Computed values

CaP₄ (001) surface (space group No. 14), a half layer of P termination above P and P, from the bulk band edges | HSE | electron affinity (EA): 4.42 eV